Simulation summary

Compound & Space group & Case & Method & Remark & Result \\
\hline
4H-CSi & P6₃mc & B_C–Cᵢ pair, 4H polytype, charge 0, spin 1/2, on the quasi-cubic site of C, about Cs symmetry, nucleus: Si with 3 C at 1.86 to 1.88 Å and 1 B at 1.90 Å, 2.56 Å from the atom with the most spin & r2SCAN on HSE06 geometries & this charge is never the stable one & integrated spin magnetization in the atom's Voronoi volume 0.067 electrons \\
alpha-quartz SiO2 & P3221 & F on O's site next to F on O's site, charge +1, spin 1/2, about C1 symmetry, nucleus: Si with 3 O at 1.59 to 1.60 Å, with the most spin & DD-PBE0 on HSE06 geometries & this charge is never the stable one & integrated spin magnetization in the atom's Voronoi volume 0.416 electrons \\
diamond cubic Si & Fd-3m & Co on Si's site, charge -2, spin 3/2, about Td symmetry, nucleus: Si with 4 Si at 2.35 to 2.36 Å, 3.84 Å from the atom with the most spin, mean of 12 alike & r2SCAN on HSE06 geometries & sensitive to the k-mesh & integrated spin magnetization in the atom's Voronoi volume 0.023 electrons \\
zinc-blende SiGe & F-43m & vacancy of Si next to interstitial H, an ordered alloy, charge 0, spin 1/2, about Cs symmetry, nucleus: Si with 4 Ge at 2.40 to 2.41 Å, 6.08 Å from the atom with the most spin, mean of 2 alike & PBEsol on HSE06 geometries & - & integrated spin magnetization in the atom's Voronoi volume 0.019 electrons \\
monoclinic HfO2 & P21/c & C on O's site next to Si on Hf's site, charge +3, spin 1/2, on the O site with 3 Hf at a mean 2.08 Å, about C1 symmetry, nucleus: Hf with 6 O at 2.02 to 2.23 Å and 1 C at 2.71 Å, 2.71 Å from the atom with the most spin & PBEsol on HSE06 geometries & - & integrated spin magnetization in the atom's Voronoi volume 0.077 electrons \\
beta-Si3N4 & P63/m & Ti on Si's site, charge -2, spin 1, about Cs symmetry, nucleus: Si with 4 N at 1.72 to 1.74 Å, 4.66 Å from the atom with the most spin & HSE06 & - & integrated spin magnetization in the atom's Voronoi volume 0.007 electrons; site-projected net spin of s character (PAW sphere) 0.003 electrons; site-projected net spin of p character (PAW sphere) 0.003 electrons; d-orbital spin population in the atom's PAW sphere 0.001 electrons \\
Si2N2O & Cmc21 & Cu on Si's site, charge -1, spin 1, about C1 symmetry, nucleus: Si with 1 O at 1.63 Å and 3 N at 1.69 to 1.74 Å, 3.14 Å from the atom with the most spin & DD-PBE0 on HSE06 geometries & - & integrated spin magnetization in the atom's Voronoi volume 0.004 electrons \\
C & Fd-3m & point defect Vac_C, charge +1, spin 1/2, about C2v symmetry, nucleus: C with 4 C at 1.54 to 1.56 Å, 2.42 Å from the atom with the most spin, mean of 4 alike & r2SCAN on HSE06 geometries & - & integrated spin magnetization in the atom's Voronoi volume 0.030 electrons \\